Calculated properties

| Formula | Space group | System | Method | Remark | E_f [eV] |
|---|---|---|---|---|---|
| MgGa2GeN4 | I-4 | neutral Ge-on-Ga antisite (site 1 of 2), 40-atom cell, from the pure elements | GGA-PBEsol | - | 1.99 |
| orthorhombic Sn2Ag3Au3 | Amm2, No. 38 | neutral v_Au defect (site 1 of 2), 32-atom supercell, elemental reference states | GGA-PBE | doubtful | 0.20 |
| monoclinic Al3La3N2O6 | Cm, No. 8 | neutral v_La defect (next to 1 N and 3 O), 28-atom supercell, elemental reference states | GGA-PBEsol | - | 10.18 |
| trigonal GeSi3C3Sn | P3m1, No. 156 | neutral v_Si defect (next to 3 C), 32-atom supercell, elemental reference states | MACE-MPA-0 (machine-learned potential) | - | -0.77 |
| orthorhombic TaTiSi4 | Amm2, No. 38 | neutral Si_Ti defect, 30-atom supercell, elemental reference states | r²SCAN | - | 4.24 |
| trigonal CeOS | P3m1, No. 156 | neutral v_Ce defect (4-fold site), 36-atom supercell, elemental reference states | PBE+D3(BJ) | doubtful: it includes the strain energy of another functional's geometry | 7.13 |
| tetragonal WTaTi2N2 | P4mm, No. 99 | neutral W_Ti defect (site 1 of 2), 24-atom supercell, elemental reference states | GGA-PBEsol | - | 0.01 |
| rhombohedral AlGa2InO6 | R3, No. 146 | neutral v_Ga defect (site 2 of 2), 40-atom supercell, elemental reference states | SevenNet-0 (machine-learned potential) | - | 8.23 |
| trigonal VScS2Se2 | P3m1, No. 156 | neutral S_Se defect (next to 3 Sc), 24-atom supercell, elemental reference states | PBE+D3(BJ) | - | -0.02 |
| In2Bi | P-6m2 | neutral Bi-on-In antisite (14-fold site), 27-atom cell, Bi-rich | GGA-PBEsol | - | 0.14 |
| monoclinic SnGe2O6 | C2, No. 5 | neutral v_O defect (site 3 of 3), 36-atom supercell, elemental reference states | r²SCAN | - | 3.40 |
| tetragonal LuYB4C4 | P4/m, No. 83 | neutral C_i defect, 40-atom supercell, elemental reference states | r2SCAN+rVV10 | doubtful: it includes the strain energy of another functional's geometry | 3.10 |